TaNbC (P3m1)
functional: DFT-PBE
cell volume per atom: 14.1 Å³/atom

zinc monoxide (F-43m), external pressure of 5 GPa
functional: RPBE
average electron effective mass: 0.13 mₑ
expt.: ZnO (P63mc) at ambient pressure: electron mass = 0.25 m_e (bare mass, polaron effect removed, cyclotron resonance)

ordered CuIn0.5Ga0.5O2 (R-3m)
functional: PET-OMat-S+D3(BJ) (machine-learned potential)
elastic modulus C44: 16.02 GPa
Poisson's ratio from the Hill-averaged bulk and shear moduli: 0.376
longitudinal wave speed c_L in a polycrystal: 5.465 km s⁻¹
speed of sound (shear waves, polycrystal): 2.438 km s⁻¹
Debye temperature (elastic): 352.9 K

brucite MgH2O2 (P-3m1), uniaxially strained by -0.5% along [11-20]
functional: GW (G0W0@PBE)
calculated bandgap: 7.48 eV